Relaxed structures from a DFT study of Si on Hf's site near the interface of monoclinic HfO2(001) on amorphous SiO2

They can include metastable forms and reference structures, such as a clean host or a free molecule. Learned potentials proposed many of the starting structures, and made any amorphous part.

A periodic cell (Hf99O356Si79), relaxed in HSE06:
534
Lattice="11.5873 11.5557 0 -11.3424 11.5557 0 0 0 26.6217" pbc="T T T"
O 0.525 4.075 0.01
O -0.964 1.827 0.093
O 2.873 8.63 0.103
O -3.522 8.834 0.112
O 7.946 8.823 0.104
O -8.011 11.317 0.085
O 3.465 11.312 0.102
O -0.835 13.375 0.116
O 0.657 15.625 0.06
O 3.004 20.19 0.088
O 1.152 6.728 0.162
O 1.307 18.282 0.211
O -5.158 15.698 0.307
O 6.29 15.7 0.328
O -1.832 5.291 0.516
O 0.59 9.301 0.517
O -8.555 13.849 0.492
O 2.916 13.842 0.527
O -1.698 16.844 0.521
O 0.715 20.857 0.505
O -3.875 11.803 0.625
O 7.584 11.819 0.63
Hf -5.767 11.41 0.688
Hf 5.692 11.396 0.694
O -6.002 7.015 0.765
O 5.438 7.019 0.764
Hf 3.528 6.763 0.963
Hf -1.46 9.006 0.976
Hf 3.676 18.335 0.952
Hf -1.341 20.561 0.971
Hf 0.798 2.237 1.194
Hf 0.915 13.774 1.232
Hf -3.696 4.486 1.262
Hf -3.568 16.026 1.26
Hf -2.207 12.331 1.416
Hf 9.255 12.343 1.403
Hf -6.599 14.742 1.393
Hf 4.857 14.739 1.403
Hf 0.133 5.586 1.548
Hf -9.055 10.096 1.543
Hf 2.414 10.081 1.571
Hf 0.256 17.134 1.585
Hf -4.635 7.991 1.682
Hf 6.82 7.972 1.673
O 3.652 4.888 1.756
O -10.141 11.869 1.776
O 1.328 11.855 1.788
O -3.011 14.222 1.825
O 8.458 14.246 1.839
O 3.752 16.456 1.769
O -5.598 9.729 1.897
O 5.878 9.726 1.894
O -0.837 7.347 2.008
O -0.709 18.9 2.006
O -1.323 10.675 2.412
O 10.131 10.69 2.393
O -5.849 12.986 2.357
O 5.61 13.006 2.376
O 0.897 3.808 2.462
O -3.71 6.163 2.476
O 1.041 15.325 2.546
O -3.587 17.718 2.458
O 3.313 8.349 2.575
O -8.173 8.353 2.565
O -0.616 1.754 2.736
O 1.71 6.28 2.727
O -2.843 8.659 2.734
O 8.624 8.665 2.717
O -0.505 13.287 2.746
O -7.604 10.956 2.776
O 3.879 10.963 2.779
O -5.012 15.555 2.827
O 6.445 15.571 2.849
O 1.804 17.82 2.824
O -1.118 5.117 3.246
O -7.788 14.383 3.191
O 3.678 14.408 3.237
O -1.012 16.66 3.227
O 1.279 9.728 3.295
O -3.185 12.093 3.293
O 8.289 12.12 3.292
O 1.368 21.281 3.257
O -5.572 7.574 3.495
O 5.901 7.575 3.494
Hf -11.121 11.545 3.648
Hf 2.617 4.62 3.697
Hf -1.954 6.956 3.713
Hf -6.622 9.346 3.744
Hf 4.852 9.345 3.748
Hf 0.357 11.525 3.659
Hf -4.184 13.832 3.692
Hf 7.304 13.851 3.707
Hf 2.751 16.17 3.697
Hf -1.851 18.516 3.708
Hf -7.374 12.611 4.016
Hf 4.11 12.604 4.032
Hf -0.55 3.347 4.121
Hf 1.812 7.854 4.142
Hf -2.781 10.285 4.111
Hf 8.674 10.293 4.092
Hf 1.892 19.485 4.125
Hf -5.141 5.69 4.18
Hf -0.477 14.896 4.154
Hf -5.029 17.234 4.187
O -9.4 12.288 4.432
O 2.073 12.344 4.411
O 4.376 5.283 4.494
O -4.794 10.008 4.473
O 6.668 10.036 4.467
O -2.472 14.579 4.513
O 4.455 16.942 4.49
O -2.579 3.06 4.557
O -0.224 7.546 4.575
O -0.116 19.108 4.567
O 1.352 3.446 4.883
O 10.545 10.54 5.04
O -5.487 12.862 5.031
O 5.999 12.884 5.045
O -3.23 5.913 5.136
O -0.895 10.499 5.07
O 1.434 15.186 5.103
O -3.115 17.477 5.122
O -7.823 8.251 5.155
O 3.672 8.278 5.16
O -0.327 1.45 5.329
O 2.17 6.088 5.258
O -7.071 10.715 5.344
O 4.395 10.738 5.349
O -0.182 12.998 5.337
O -2.483 8.358 5.403
O -4.712 15.31 5.389
O 6.738 15.337 5.413
O 2.196 17.627 5.415
O -2.391 19.937 5.368
O -3.173 11.304 5.921
O 8.293 11.321 5.92
O -7.759 13.629 5.871
O 3.724 13.598 5.909
O 1.486 20.53 5.912
O 5.952 6.594 6.049
O 1.385 8.893 5.966
O -0.835 15.929 5.957
O -0.873 4.342 6.051
O -5.497 6.601 6.055
Hf 1.577 1.818 6.208
Hf -0.559 8.548 6.346
Hf -5.174 10.966 6.288
Hf 6.294 10.971 6.296
Hf 1.721 13.289 6.28
Hf -2.853 15.605 6.346
Hf -0.491 20.178 6.333
Hf -3.007 4.05 6.372
Hf 3.874 6.339 6.361
Hf 4.05 17.922 6.376
Hf -8.365 9.681 6.729
Hf 3.132 9.657 6.739
Hf -1.424 11.956 6.709
Hf 10.026 11.978 6.703
Hf -6.039 14.315 6.699
Hf 5.433 14.308 6.725
Hf -3.766 7.342 6.793
Hf 0.895 16.619 6.784
Hf -3.659 18.899 6.781
O 2.129 11.437 7.035
O -9.321 11.472 7.029
O 4.386 4.529 7.143
O -4.712 9.133 7.121
O 6.734 9.139 7.106
O -2.363 13.784 7.135
O 4.495 16.098 7.149
Si 0.143 4.905 7.202
O -0.082 6.548 7.244
O 9.12 13.809 7.176
O -0.025 18.411 7.231
O 1.319 3.734 7.522
O -0.583 10.252 7.64
O -0.454 21.856 7.632
O 4.039 8.023 7.745
O -5.147 12.626 7.656
O 6.345 12.618 7.669
O 1.775 14.91 7.714
O -2.912 5.662 7.788
O -7.457 7.97 7.763
O -2.772 17.214 7.771
O 0.168 1.346 7.945
O -6.667 10.526 7.923
O 4.798 10.547 7.927
O -1.997 8.144 8.036
O 0.227 12.84 7.95
O -4.319 15.181 7.998
O 7.149 15.181 8.009
O 2.576 17.479 8.038
O -1.975 19.758 8.028
O 2.63 6.009 8.113
O 2.015 9.305 8.518
O -2.514 11.634 8.511
O 8.957 11.642 8.519
O -7.173 13.976 8.475
O 4.404 13.993 8.544
O 2.133 20.865 8.496
O -0.184 16.265 8.618
O -0.6 4.628 8.669
O -4.788 7.044 8.696
O 6.67 7.042 8.683
Hf -10.359 11.12 8.844
Hf -5.796 8.818 8.937
Hf 5.667 8.813 8.928
Hf 1.095 11.109 8.87
Hf -3.429 13.434 8.894
Hf 8.027 13.418 8.919
Hf 3.345 4.289 8.957
Hf 3.437 15.767 8.972
Hf -1.11 18.072 9.057
Hf -1.3 6.547 9.179
Hf -2.075 9.849 9.349
Hf -6.651 12.18 9.257
Hf 4.825 12.156 9.29
Hf 0.109 2.836 9.425
Hf 2.515 7.565 9.446
Hf 9.379 9.832 9.357
Hf 0.28 14.448 9.37
Hf -4.24 16.769 9.431
Hf 2.613 19.118 9.445
Hf -4.388 5.208 9.455
O -4.055 9.523 9.728
O 7.394 9.549 9.729
O -8.631 11.79 9.676
O 2.828 11.821 9.663
O 0.515 7.077 9.926
O -1.706 13.993 9.87
O -6.249 16.442 9.873
O 5.209 16.454 9.87
O 0.65 18.67 9.915
O -1.845 2.374 9.956
O 1.985 3.199 10.195
O -0.208 10.132 10.203
O -4.767 12.407 10.241
O -0.085 21.711 10.193
O 6.705 12.402 10.267
O 2.139 14.737 10.306
O -7.044 7.744 10.389
O 4.427 7.743 10.394
O -2.38 16.938 10.394
O 0.469 1.005 10.545
O -2.539 5.407 10.461
O -6.317 10.23 10.505
O 5.133 10.232 10.512
O 0.585 12.546 10.549
O -4.004 14.851 10.528
O 7.455 14.855 10.552
O 2.946 17.16 10.635
O 2.839 5.599 10.68
O -1.649 19.476 10.725
O -1.781 7.925 10.753
O -7.031 13.217 11.031
O 2.101 8.836 11.138
O -2.492 10.959 11.121
O 8.965 10.951 11.143
O 4.436 13.182 11.072
O 2.232 20.398 11.101
O -0.229 3.88 11.267
O -0.093 15.425 11.252
O -4.775 6.129 11.543
Hf -9.008 12.76 11.509
Hf 2.439 12.766 11.526
O -4.627 17.672 11.517
Hf -2.272 3.613 11.633
Hf 4.71 5.925 11.647
Hf -4.4 10.459 11.593
Hf 7.059 10.454 11.602
Hf -2.128 15.186 11.582
Hf 4.814 17.486 11.638
Hf 0.129 8.253 11.726
Hf 0.236 19.809 11.703
Hf -0.71 11.536 11.833
Hf 10.749 11.534 11.827
Hf -5.215 13.762 11.785
Hf 6.24 13.752 11.808
Hf -7.61 9.467 11.887
Hf 3.852 9.464 11.903
Hf 1.539 4.607 12.034
Hf 1.67 16.148 12.03
O 3.024 11.143 12.342
O -8.432 11.15 12.342
Hf -3.072 7.03 12.413
O -3.937 8.766 12.385
O 7.516 8.754 12.373
Hf -2.932 18.587 12.382
O -6.327 15.423 12.502
O 5.122 15.413 12.501
O 1.46 6.867 12.595
O 1.579 18.433 12.569
O -0.459 9.834 12.71
O -0.333 21.395 12.701
O 2.541 2.907 12.797
O -1.71 13.202 12.797
O 9.749 13.206 12.821
O 2.655 14.446 12.847
O -4.142 12.231 12.865
O 7.319 12.221 12.889
O -7.47 7.712 12.995
O 4.007 7.694 13
O -3.731 14.628 13.033
O -2.123 4.925 13.127
O -6.009 10.509 13.075
O 5.452 10.503 13.089
O -10.652 12.209 13.141
O 7.722 14.617 13.064
O -1.999 16.502 13.083
O -0.988 7.056 13.176
O 0.811 12.204 13.153
O -0.86 18.626 13.169
O 3.283 5.379 13.299
O 3.399 16.951 13.276
Si -7.358 14.671 13.531
Si 4.108 14.659 13.548
Si 2.719 6.874 13.606
O -6.58 13.156 13.569
O 4.894 13.153 13.603
Si -3.1 13.261 13.639
O 0.588 16.337 13.65
Si 2.827 18.443 13.59
O 0.472 4.777 13.664
Si 8.359 13.248 13.665
Si -0.763 17.139 13.934
Si -0.88 5.576 13.954
Si -6.321 11.614 14.218
Si 5.147 11.604 14.237
O 1.596 9.819 14.272
O 1.715 21.383 14.264
O -3.395 6.924 14.386
O -3.262 18.491 14.364
Si -10.646 11.288 14.459
Si 0.82 11.279 14.469
O 2.31 7.41 15.078
O -0.684 11.014 15.06
O 3.912 11.048 15.072
O 10.779 11.026 15.053
O -7.551 11.06 15.062
O -7.493 15.025 15.057
O 3.996 15.06 15.063
O 2.415 18.969 15.064
O -3.157 13.241 15.261
O 8.309 13.227 15.286
O -5.22 11.82 15.368
O 6.243 11.807 15.393
Si 1.613 8.801 15.545
O -0.941 16.934 15.532
Si 1.73 20.364 15.536
O -1.047 5.382 15.554
O -2.5 9.1 15.577
O 8.962 9.116 15.567
O -9.837 11.968 15.709
O 1.628 11.962 15.717
Si -3.237 7.655 15.795
Si -3.111 19.221 15.774
O 0.068 8.643 15.963
Si -1.112 9.769 16.018
O 0.188 20.216 15.967
Si -0.993 21.341 16.014
Si 6.995 12.941 16.245
Si -4.468 12.951 16.224
Si -8.57 11.135 16.294
Si 2.894 11.13 16.304
O -4.695 7.849 16.436
O 6.773 7.856 16.418
O -5.361 14.303 16.423
O 6.109 14.299 16.437
Si -6.762 15.134 16.48
Si 4.717 15.143 16.492
O 4.739 5.16 16.743
O -9.011 9.607 16.673
O 2.449 9.604 16.687
O 4.886 16.721 16.766
O -2.434 6.879 16.999
O -2.306 18.449 16.979
Si -1.203 5.842 17.092
Si -1.085 17.4 17.07
O -1.222 10.328 17.511
O 10.233 10.347 17.507
O -7.819 14.534 17.53
O 3.651 14.537 17.529
O 0.156 6.564 17.585
O 4.575 7.705 17.649
O -7.934 11.891 17.555
O 3.534 11.891 17.56
O 0.283 18.109 17.558
O -6.894 7.713 17.662
O -4.153 12.34 17.685
O 7.306 12.336 17.708
Si -5.386 8.32 17.798
Si 6.083 8.313 17.786
Si 4.198 6.146 17.915
O -5.147 9.905 17.874
O 6.316 9.899 17.879
Si 4.323 17.708 17.926
O 2.623 5.997 18.139
O 2.747 17.551 18.129
O -1.436 4.674 18.232
O -1.325 16.238 18.215
Si -8.271 13.249 18.378
Si 3.199 13.252 18.378
O 1.498 1.702 18.705
Si -4.435 11.092 18.709
Si 7.025 11.081 18.723
O 1.625 13.264 18.7
Si 1.206 6.374 18.789
Si 1.325 17.925 18.77
Si -1.4 10.595 19.077
Si 10.062 10.597 19.078
O 4.995 5.644 19.225
O -4.818 7.702 19.198
O 6.653 7.69 19.182
O 5.108 17.212 19.245
O -2.998 10.706 19.365
O 8.465 10.696 19.375
O -0.602 11.939 19.454
O 10.855 11.942 19.464
O 1.336 7.731 19.633
O 1.448 19.28 19.619
Si -0.745 4.383 19.703
O 0.657 5.193 19.743
O -7.372 13.28 19.699
O 4.1 13.282 19.697
Si -0.631 15.94 19.683
O 0.775 16.743 19.721
Si 0.388 1.469 19.865
O -0.717 9.394 19.927
O -5.514 11.393 19.868
O 5.945 11.38 19.882
Si 0.509 13.031 19.853
O -0.592 20.949 19.919
O -0.429 2.841 20.014
Si 6.141 6.423 20.043
O -0.321 14.396 19.987
Si -5.327 6.432 20.056
O -4.086 5.454 20.324
O -3.961 17.003 20.315
Si 0.73 8.93 20.5
O -9.643 10.126 20.455
O 1.817 10.14 20.457
Si 0.85 20.477 20.494
Si -6.521 12.342 20.69
Si 4.943 12.343 20.694
O -1.673 4.866 20.937
O -1.549 16.42 20.926
O -10.152 12.552 21.211
O 1.309 12.57 21.205
O -6.016 6.82 21.478
O 5.452 6.814 21.464
O -5.506 13.272 21.516
O 5.963 13.274 21.514
Si -3.016 16.57 21.549
Si -3.142 5.016 21.558
Si -9.262 11.231 21.59
Si 2.196 11.25 21.59
O -7.658 11.54 21.557
O 3.8 11.555 21.565
O -6.12 15.75 21.985
O 5.348 15.75 21.994
O 0.675 20.031 22.045
O 0.556 8.487 22.05
O -3.594 15.153 22.145
O 7.87 15.154 22.153
Si -5.093 14.559 22.374
Si 6.372 14.557 22.38
Si 5.033 5.7 22.561
Si 5.149 17.255 22.566
O -3.179 6.198 22.686
O -3.047 17.753 22.678
O -9.742 10.595 23.023
O 1.707 10.621 23.022
O 3.546 5.833 23.108
O 3.659 17.373 23.11
Si 0.748 9.34 23.408
Si 0.875 20.875 23.408
O -5.335 17.392 23.841
O -5.471 5.846 23.851
O -5.277 14.032 23.902
O 6.185 14.023 23.906
Si -4.077 6.613 23.987
O -0.692 9.803 23.95
Si -3.943 18.163 23.981
O -0.559 21.354 23.952
O 1.7 4.674 24.325
O -4.348 8.174 24.254
O 7.114 8.167 24.25
O -1.197 12.243 24.342
O 10.26 12.239 24.326
O -0.231 2.968 24.389
O -0.097 14.522 24.426
O 1.838 16.212 24.371
O -3.181 10.41 24.503
O 8.287 10.398 24.494
Si 3.209 5.166 24.554
O 1.349 8.426 24.592
O -7.8 12.973 24.579
O 3.661 12.978 24.6
Si 3.344 16.718 24.566
O 1.464 19.948 24.592
O -0.773 5.484 24.736
Si -1.654 10.756 24.808
Si 9.813 10.751 24.8
O -0.623 17.038 24.76
Si -6.532 13.981 24.897
Si 4.936 13.978 24.909
O -7.209 15.435 24.916
O 4.272 15.437 24.935
Si 0.324 4.348 25.029
Si 0.461 15.896 25.073
Si -0.367 1.603 25.194
Si -0.236 13.152 25.22
O -3.326 6.026 25.299
Si -4.188 9.413 25.301
Si 7.28 9.405 25.297
O -3.185 17.581 25.29
O 3.432 6.194 25.72
O -5.516 10.196 25.723
O 5.957 10.196 25.724
O -10.207 12.627 25.661
O 1.265 12.621 25.69
O 3.575 17.761 25.716
Si -1.785 6.203 25.764
Si -1.65 17.756 25.772
O -1.329 7.707 26.008
Si -8.569 12.641 25.968
Si 2.901 12.639 25.995
O -1.189 19.261 26.009
Si 1.381 8.217 26.187
Si 1.506 19.761 26.191
O -1.486 10.751 26.424
O 9.975 10.751 26.417
O -6.126 13.379 26.366
O 5.339 13.38 26.38
